compound & symmetry & case & theory & remark & result \\
\hline
Sc$_2$BiSbO$_8$ & Immm, No. 71 & - & HSE06 & - & electron effective mass 0.33 electron masses \\
LaBiAl$_2$O$_6$ & Imm2, No. 44 & uniaxial [100] strain of -1.5% & PBEsol & without LO-TO splitting & highest zone-center phonon 740 cm⁻¹ \\
WVC$_2$ & Pmm2, No. 25 & - & HISS & - & bulk modulus 376 GPa \\
SrAgO$_2$ & C2/m, No. 12 & - & TM & - & formation energy -1.56 eV per atom \\
NiAs-type BaO & P63/mmc & - & optB88-vdW & doubtful: the result may have an error that comes from the set-up or the analysis & lowest optical phonon at the zone centre (negative if imaginary) 49.96 cm⁻¹ \\
Nb$_3$MoO$_6$ & R3, No. 146 & - & PBEsol+DMFT & - & calculated band gap 0.00 eV \\
LaPd$_2$Al & R-3m, No. 166 & - & SCAN+rVV10 & - & volume 20.5 Å³ per atom \\
TiPdIn & P6$_3$/mmc, No. 194 & - & LAK & - & volume 18.4 Å³ per atom \\